Simulation summary

formula, symmetry, theory, remark, compression modulus [GPa]
ordered LaP0.2Sb0.8, No. 139, PBEsol, -, 60
Cs3Rb2CuBi2, No. 166, PBEsol, -, 13
Fe6Co3Pt2Ni, No. 99, r2SCAN, doubtful: it relaxed to a cell whose proportions differ from the given one's by over 8%, 200
BaPdO3, No. 12, MACE-MPA-0+D3(BJ) (machine-learned potential), -, 69
Cd2HgZn2S5, No. 8, Stillinger-Weber (force field), -, 73
TaNb2Se6H3, No. 8, rVV10, -, 53
TiFe2Si, No. 225, SevenNet-l3i5 (machine-learned potential), -, 247
IrNiO4, P2/c, PET-OMat-S (machine-learned potential), -, 147
Zn3In2Se6, No. 146, PET-OMat-S+D3(BJ) (machine-learned potential), -, 42
Co2Pd4Ni5, C2/m, EAM (force field), -, 158
MnPtNi4, No. 10, r2SCAN, -, 197
CaIr2In7, No. 139, PBEsol, -, 77